Calculated properties

## Bi2In2Se5 (space group No. 164)
G0W0 from r²SCAN results
quasiparticle band narrowing at the Fermi energy (G₀W₀ on top of r²SCAN): -5 %
occupied bandwidth from G₀W₀ on top of r²SCAN: 7.14 eV
Fermi-level renormalisation factor Z from single-shot GW on r²SCAN: 0.72